PBE predicts that TaSe4 [#124] has a formation enthalpy of -0.5 eV/atom.